{"formula": "Cu4AgSn", "sg": "F-43m", "xc": "r2SCAN", "Bader volume averaged over Cu sites [Å^3]": 12.4, "Bader volume averaged over Ag sites [Å^3]": 16.8, "Bader volume averaged over Sn sites [Å^3]": 18.7}